1. Li4Al3Si3O12Cl (space group P-43n, no. 218): r²SCAN+rVV10 magnetic moment 0.00 μB per atom
2. Mg2Rh (space group I4/mmm, no. 139): r²SCAN+rVV10 magnetic moment 0.00 μB per atom
3. Ca3GeO (space group Pnma, no. 62): DFT-HSE06 magnetic moment 0.00 μB per atom
4. NbFeSi (space group Pnma): DFT-r2SCAN magnetic moment 0.00 μB per atom